First-principles data

crystal & case & theory & remark & result \\
\hline
a 5-atom Zn cluster on Ru(0001), with a quarter layer of O in hcp hollows (2×2) & lowest heaped or upright form & r2SCAN+rVV10 & the slab's magnetism may be an artefact & minimum Zn–Zn distance within the cluster 2.40 Å; nearest-neighbor distance to a surface Ru atom 2.45 Å; total Bader charge of the cluster 1.04 e; Σm_Hirshfeld over the cluster atoms (spin only) 0.0 μB; cluster–support adhesion energy, E$_{adh}$ (gas-phase cluster fixed in the adsorbed geometry as reference, positive for binding) 7.07 eV \\
Zn_2 cluster adsorbed on bare tetragonal W$_2$N(001) adopting the β-Mo$_2$N structure & lowest flat-lying form & GGA-PBEsol & the surface is metastable, as it has a lower form & minimum Zn–Zn distance within the cluster 2.77 Å; nearest-neighbor distance to a surface N atom 2.11 Å; total Bader charge of the cluster -0.05 e; Σm_Hirshfeld over the cluster atoms (spin only) 0.0 μB; cluster–support adhesion energy, E$_{adh}$ (gas-phase cluster fixed in the adsorbed geometry as reference, positive for binding) 3.32 eV \\
a 5-atom Zn cluster on monolayer 1T-PtSe2 & lowest flat-lying form & r2SCAN+rVV10 & the flat form isn't level & minimum Zn–Zn distance within the cluster 2.49 Å; nearest-neighbor distance to a surface Se atom 2.59 Å; total Bader charge of the cluster 1.22 e; Σm_Hirshfeld over the cluster atoms (spin only) 0.0 μB; cluster–support adhesion energy, E$_{adh}$ (gas-phase cluster fixed in the adsorbed geometry as reference, positive for binding) 2.58 eV \\
a 4-atom Zn cluster on bare θ-TaN(0001), ending in Ta & lowest heaped or upright form & GGA-PBEsol & the heaped form may be barely stable, or a saddle & minimum Zn–Zn distance within the cluster 2.40 Å; nearest-neighbor distance to a surface Ta atom 2.62 Å; total Bader charge of the cluster -0.57 e; Σm_Hirshfeld over the cluster atoms (spin only) 0.0 μB; cluster–support adhesion energy, E$_{adh}$ (gas-phase cluster fixed in the adsorbed geometry as reference, positive for binding) 6.67 eV \\
6-atom Zn nanocluster on Mo(110) with O occupying threefold hollows in a (2×1) superstructure at 50% of a monolayer & lowest heaped or upright form & r2SCAN+rVV10 & - & minimum Zn–Zn distance within the cluster 2.39 Å; nearest-neighbor distance to a surface O atom 2.02 Å; total Bader charge of the cluster 0.99 e; Σm_Hirshfeld over the cluster atoms (spin only) 0.0 μB; cluster–support adhesion energy, E$_{adh}$ (gas-phase cluster fixed in the adsorbed geometry as reference, positive for binding) 7.19 eV \\
6-atom zinc cluster supported on the bare (10$\bar{1}$0) surface of wurtzite ZnO & lowest flat-lying form & r2SCAN+rVV10 & - & minimum Zn–Zn distance within the cluster 2.42 Å; nearest-neighbor distance to a surface O atom 1.96 Å; total Bader charge of the cluster 1.55 e; Σm_Hirshfeld over the cluster atoms (spin only) 0.0 μB; cluster–support adhesion energy, E$_{adh}$ (gas-phase cluster fixed in the adsorbed geometry as reference, positive for binding) 6.30 eV \\
supported Zn_5 cluster on 1L SnS$_2$ (1T polytype) & lowest flat-lying form & r2SCAN+rVV10 & the flat form isn't level & minimum Zn–Zn distance within the cluster 2.38 Å; nearest-neighbor distance to a surface S atom 2.32 Å; total Bader charge of the cluster 2.01 e; Σm_Hirshfeld over the cluster atoms (spin only) 0.0 μB; cluster–support adhesion energy, E$_{adh}$ (gas-phase cluster fixed in the adsorbed geometry as reference, positive for binding) 3.50 eV \\
Zn cluster with 2 atoms on Ir(111) & lowest flat-lying form & r2SCAN+rVV10 & - & minimum Zn–Zn distance within the cluster 2.71 Å; nearest-neighbor distance to a surface Ir atom 2.52 Å; total Bader charge of the cluster 0.79 e; Σm_Hirshfeld over the cluster atoms (spin only) 0.0 μB; cluster–support adhesion energy, E$_{adh}$ (gas-phase cluster fixed in the adsorbed geometry as reference, positive for binding) 4.13 eV \\